* Ni at the (10-11)[1-210] symmetric tilt grain boundary in hcp Ru, on Ru sites, solute coverage 7.6 atoms/nm²: r²SCAN + Landauer transport (remark: this method missed its lab check on pure metals' clean boundaries; may not be converged) increase in resistance-area product over the clean boundary 0.081 fΩ m², Sharvin-corrected specific resistance 0.365 fΩ m², mean electron reflection probability 37.2 %, Landauer G/A 1.019 ×10¹⁵ S/m²
* the reaction Ni(dmap)* + H* → Ni* + Hdmap* on Si-terminated NiSi2(111), Hdmap: 1-dimethylamino-2-propanol, dmap: 1-dimethylamino-2-propoxide: RPBE//rev-vdW-DF2 (remark: the saddle is only one stage's, and another may be higher; DFT didn't follow the whole path) reaction barrier referenced to the separately adsorbed reactants 1.56 eV